Simulation summary

formula, space group, case, theory, ⁶⁹Ga quadrupole coupling constant [MHz], Voronoi atomic spin population ρ [electrons]
alpha-GaN, -, "nearest-neighbor Ca_Ga–Mn_Ga pair, charge 0, spin 3/2, about Cs symmetry, nucleus: Ga with 4 N at 1.89 to 2.03 Å, 3.3 Å from the atom with the most spin, mean of 2 alike", PBEsol on HSE06 geometries, 18.6, 0.012
β-Ga2O3, C2/m, "Mo on Ga's site, charge +1, spin 1, on the Ga site with 6 O at a mean 2.00 Å, about C1 symmetry, nucleus: Ga with 6 O at 1.92 to 2.12 Å, 3.12 Å from the atom with the most spin", r²SCAN on HSE06 geometries, 9.61, 0.010